Simulation summary

| Crystal | Symmetry | Functional | Result |
|---|---|---|---|
| MgAu2Ga3 intermetallic | #71 | r2SCAN meta-GGA | resistivity times mean free path along worst axis 24.8 ×10⁻¹⁶ Ω m² |
| Cs2WBr4F2 | C2/m | r²SCAN+U+rVV10 | Neel temperature 2.1 K; mean field temperature 7.7 K; Curie Weiss temperature -7.7 K; magnon bandwidth 2.0 meV; fastest magnon speed 2.1 km/s |
| Cu5AgAu2 intermetallic | #55 | r2SCAN meta-GGA | mean Bader basin volume (Cu) 11.6 Å³; mean Bader basin volume (Ag) 15.3 Å³; mean Bader basin volume (Au) 18.5 Å³ |
| Sr2In intermetallic | #189 | r2SCAN meta-GGA | elastic constant (C11) 36.1 GPa; elastic constant (C12) 13.5 GPa; elastic constant (C13) 17.9 GPa; elastic constant (C33) 32.6 GPa; elastic constant (C44) 19.1 GPa |
| Zr3Ta4 | I4/mmm | r2SCAN meta-GGA | volume 20.2 Å³ per atom |
| Mn3Fe3Te2O16 | #1 | r²SCAN+U | formation energy -1.51 eV per atom |
| ScFe2Si2 (scandium iron silicide) | #139 | r2SCAN meta-GGA | electrons per atom (filled shells, Sc 3d) 2.0; band centre from the Fermi level (filled shells, Sc 3d) -2.30 eV; electrons per atom (filled shells, Fe 3d) 6.8; band centre from the Fermi level (filled shells, Fe 3d) -2.86 eV; electrons per atom (filled shells, Si 3p) 3.3; band centre from the Fermi level (filled shells, Si 3p) -3.80 eV |
| Y3TeBr7 | #8 | r²SCAN+rVV10 | mean Bader basin volume (Y) 15.1 Å³; mean Bader basin volume (Te) 48.3 Å³; mean Bader basin volume (Br) 40.4 Å³ |